Calculated properties

Within HSE06 hybrid DFT, ordered Mo$_{0.5}$W$_{0.5}$O$_3$ (space group #35) is found to have a mean distance from Mo to its 6 nearest neighbours of 1.927 Å.